DFT results

a free-standing (11-20) film of 6 cation layers cut from α (corundum, R-3c) Al2O3 (indexed on a 4.8 × 4.8 × 13.0 Å cell, with 2 × (O replaced by NH) on each face per 36 Å² cell) was studied in one-shot HSE06 on r²SCAN+rVV10 orbitals and geometries (remark: not checked against measurements; sensitive to the arrangement of H; the k-mesh can miss a band edge), where its VBM depth below the mean vacuum level of the two faces equals 6.31 eV, its mean of the top- and bottom-surface EAs equals 1.43 eV and its computed band gap (counting any surface states) equals 4.88 eV.

the gas-phase reaction Ru(C2H5)Cp(CO)2 + C6H5OH → Ru(OC6H5)(C2H5)(CO)2 + CpH (second reactant: a molecular model of a phenolic hydroxyl; surface modeled: an oxidised carbon mask, or a resist) was studied in PW6B95-D3(BJ)//ωB97X-D3(BJ) (remark: not checked against measurements; the saddle lies below the separated products; part of the path wasn't followed, so the barrier may be higher), where its 298 K activation enthalpy for the singlet channel measured from the separated-reactant asymptote equals 116.1 kJ/mol.

the gas-phase dissociative ionization e⁻ + SiMe2(NMe2)2 → SiMe2(NMe2)⁺ + NMe2 + 2 e⁻ was studied in B2GP-PLYP-D3(BJ)//ωB97X-D3(BJ) (remark: not checked against measurements), where its thermochemical threshold Eth(0 K) equals 9.45 eV.

Within r2SCAN, an O atom (bonded to 3 Ga at 1.83 to 1.93 Å) in amorphous In-Ga oxide (In:Ga = 1:5) (defect-free, quenched sample 2) (remark: such values missed their lab check; a learned potential made the glass) is found to have a ¹⁷O NMR quadrupolar coupling parameter C_Q of 5.12 MHz and a quadrupolar asymmetry parameter ηQ of 0.60.

the dissociation of SbHCl into SbH and Cl in the gas phase was studied in PBE0-D3(BJ)//ωB97X-D3(BJ) (remark: not checked against measurements), where its bond dissociation energy D_0 equals 3.17 eV.

Si(nPr)(OMe)3 adsorbed on 4H-SiC(0001), with one OH on each top Si atom (coverage 0.56 per nm², intact) was studied in r²SCAN+rVV10 (remark: an idealized termination), where its distortion energy of the surface on adsorption equals 0.10 eV, its adsorbate distortion energy equals 0.04 eV, its interaction energy (E_int) of the distorted fragments, adsorbate and surface equals -0.96 eV and its dispersion component of the adsorption energy from the nonlocal correlation functional equals -0.51 eV.

Within rev-vdW-DF2, substitutional Si at a top-layer Al site of the Al-terminated γ-TiAl(110) surface (indices of the four-atom cell) is found to have a Si z-coordinate relative to the top atoms of the clean slab (positive towards vacuum) of -0.23 angstrom, a Δr(Si) relative to the lattice site of 0.23 angstrom, a shortest Si–Al distance of 2.56 angstrom, a shortest Si–Ti distance of 2.67 angstrom, an AIM atomic charge q_Si of -1.52 e and a greatest distance moved by a host atom of 0.05 angstrom.

Within optB88-vdW//rev-vdW-DF2, an adlayer of PF3 on Mo/N-terminated β-Mo2N(001) (1.08 nm² cell) (remark: not checked against measurements; at best metastable in rev-vdW-DF2) is found to have an average adsorption energy per adsorbate at a coverage of 0.9 nm⁻² (negative if bound) of -1.46 eV, an average adsorption energy per adsorbate at a coverage of 3.7 nm⁻² (negative if bound) of -1.47 eV and an average adsorption energy per adsorbate at a coverage of 4.6 nm⁻² (negative if bound) of -1.43 eV.

The reaction O-Ga(NMe2)2* + H2O → O-Ga(NMe2)(OH)* + HNMe2 (co-reactant's ligand exchange; following O-H* + Ga(NMe2)3 → O-Ga(NMe2)2* + HNMe2; the grafted Ga is bonded to one O and one OH of the surface) on amorphous InGaZnO4 with 6.9 OH/nm² (1.16 nm² cell) was studied in transition-state theory on r²SCAN+rVV10 (remark: this method missed its lab check on barriers; a higher saddle may lie on the way; a lower path may exist; one patch of a glass that a learned potential made), where its log10(k/s⁻¹) from the adsorbed state at 300 °C equals 7.7 and its log10(k/s⁻¹) from the adsorbed state at 400 °C equals 8.4.

CH4 over a complete fcc-hollow H adlayer on Ru(0001) (coverage 0.99 per nm², intact) was studied in r²SCAN+rVV10 (remark: not checked against measurements), where its adsorption energy, negative when adsorption is favourable equals -0.15 eV.

the gas-phase reaction AlMe2(NHtBu) → AlMe2(NH2) + Me2C=CH2 was studied in CCSD(T)//PBE0-D3(BJ) (remark: not checked against measurements), where its single-step barrier height in enthalpy at 298 K equals 304.4 kJ/mol.

Within r²SCAN+rVV10, Ce-doped monoclinic HfO2 (P21/c) with 12.5% of cation sites substituted (clamped to the polar phase's (111) plane at 0% biaxial strain, in its own lowest orientation, one quasi-random Hf28Ce4O64 cell) (remark: the monoclinic phase is strongly distorted) is found to have a Born effective charge Z* of Ce (average) of 5.41 e, a Born effective charge Z* of Hf (average) of 5.27 e and a Born effective charge Z* of O (average) of -2.64 e.

the gas-phase dissociation AlMe2(nPr) → AlMe(nPr) + CH3 was studied in B2GP-PLYP-D3(BJ)//ωB97X-D3(BJ) (remark: not checked against measurements), where its bond dissociation energy D_0 equals 3.46 eV.

The reaction O-H* + MoCl5 → O-MoCl4* + HCl on amorphous Ta2O5 with 4.7 OH per nm² (1.27 nm² cell, gas at 10 Pa) was studied in transition-state theory on rev-vdW-DF2//r²SCAN+rVV10 (remark: this method missed its lab check on sticking probabilities; a higher saddle may lie on the way; includes a surface proton's move; one patch of a glass that a learned potential made; other bonds change too; the slab has a lower form; with estimated vibrations), where its log10 of the net rate per site in s⁻¹ at 150 °C, ignoring competing reactions equals 4.2, its log10 of the net rate per site in s⁻¹ at 250 °C, ignoring competing reactions equals 4.1, its log10 of the net rate per site in s⁻¹ at 350 °C, ignoring competing reactions equals 4.1 and its log10 of the net rate per site in s⁻¹ at 450 °C, ignoring competing reactions equals 4.1.

Within HSE06 ΔSCF on r²SCAN geometries, an In atom (neighbours O at 2.09, 2.10, 2.17 and 2.26 Å; H at 1.77 Å; nearest metal In at 3.24 Å; 1.77 Å from the defect) at an O vacancy holding one H (charge +1; as H on metal; the missing O was bonded to 2 In and 1 Ga; nearest metals In at 1.9 Å, In at 2.1 Å, Ga at 2.6 Å, Ga at 3.1 Å and Ga at 3.3 Å) in amorphous ternary oxide containing indium and gallium in a mole ratio of 2 to 1 (remark: not checked against measurements; a learned potential made the glass; without the cell's charged background, about 0.2 eV higher per unit of positive charge) is found to have an In 3d BE shift vs. mean In BE of the defect-free film of 0.09 eV.

the gas-phase reaction InMe2(SMe) → InMe2 + SMe was studied in CCSD(T)//PBE0-D3(BJ) (remark: not checked against measurements), where its BDE_298 equals 305.4 kJ/mol.

Within r²SCAN+rVV10, an α-In2Se3-type monolayer of In2Se3 (at -4% biaxial strain, uniform polarization reversal at fixed lattice, at the transition state) (remark: not checked against measurements) is found to have a min. In-Se bond length (In CN 4) of 2.51 angstrom, a max d(In-Se) for CN(In) = 4 of 2.61 angstrom, a min. In-Se bond length (In CN 6) of 2.61 angstrom and a max d(In-Se) for CN(In) = 6 of 2.96 angstrom.

Within r2SCAN, an O atom (bonded to 3 In; 3.55 Å from the defect) at interstitial H (charge +1; as a hydroxyl; nearest metals In at 2.4 Å, Zn at 2.5 Å, In at 2.6 Å, Zn at 2.9 Å and In at 3.2 Å) in amorphous ternary oxide containing indium and zinc in a mole ratio of 5 to 1 (remark: such values missed their lab check; a learned potential made the glass) is found to have a ¹⁷O NMR quadrupolar coupling parameter C_Q of 5.80 MHz and a quadrupolar asymmetry parameter ηQ of 0.82.

Within ωB97M-V/SMD//B3LYP-D4, the reaction of HF with Si(NH2)3(NHSiH3) in water to give NH3 and SiF(NH2)2(NHSiH3) (undissociated molecules at 1 mol/L in pure water, no explicit solvent) (remark: checked against only a few measurements; the continuum hydrates HF too weakly) is found to have a change in Gibbs energy on reaction at 25 °C of -93.9 kJ/mol and an electronic energy change of the reaction of -90.2 kJ/mol.

Aluminum-on-scandium-site plus scandium monovacancy pair in ScAl in Pm-3m was studied in PBEsol (remark: the same calculation in r2SCAN missed its lab check on diffusion in compounds), where its activation barrier for hopping equals 1.65 eV, its sum of defect formation energy and migration barrier, stoichiometric crystal at 300 °C equals 3.18 eV and its diffusion barrier with the lowest metastable state along the pathway as the energy zero equals 1.46 eV.

Within ωB97M-V with measured sublimation enthalpies and rev-vdW-DF2's formation energy of the solid, the reaction 2 Ni(dmap)2(g) + SiH3CH3(g) → Ni2Si(s) + 4 CH3N(CH3)CH2C(CH3)O(g) + 3 H2(g) + CH4(g) (dmap: 1-dimethylamino-2-propoxide) (remark: this method missed its lab check) is found to have a heat of reaction at 298 K (ΔH) of -0.64 eV.

Within HSE06, Pca2₁ ZrO2 with 9.38% Mg on cation sites, compensated by vacancies on 4.69% of O sites (stress-free, one quasi-random Zr29Mg3O61 cell) (remark: not checked against measurements; a more distorted form of the stress-free polar phase is lower) is found to have a cell parameter a of 5.214 angstrom, a unit-cell parameter b of 5.075 angstrom and a c-axis lattice parameter of 5.084 angstrom.

A Ga atom (bonded to 4 O at 1.79 to 1.91 Å) in In-Ga-Zn oxide (amorphous, 1:3:6 metal atomic ratio) (defect-free, quenched sample 3) was studied in r²SCAN with semicore states (remark: such values missed their lab check; a learned potential made the glass), where its C_Q(⁷¹Ga) equals -19.9 MHz.

Within LAK, an N vacancy in a TiN(001)/amorphous Al2O3/TiN(001) stack (4.2 Å inside the electrode from interface 1, at a site bonded to 6 Ti, 8.6×10¹³ per cm²) (remark: one site in one model; not checked against measurements) is found to have an E_f(EF,electrode) relative to molecular N2 of 2.79 eV.